| Formula | System | Functional | Remark | Bond length averaged over the stretching bonds [Å] |
|---|---|---|---|---|
| α-cristobalite SiO2(101) slab bearing 4.9 single silanols (≡Si-OH) per square nanometer of surface | band of the O-H stretch of weakly hydrogen-bonded OH bonded to Ru and Si (one mode per cell) at the reacting site after the step Ru(chd)(CO)3 → Ru(chd)(CO)2* + CO (chd = 1,3-cyclohexadiene), lateral cell size 1.6 nm² | GGA-PBEsol | the product may have lower forms | 0.989 |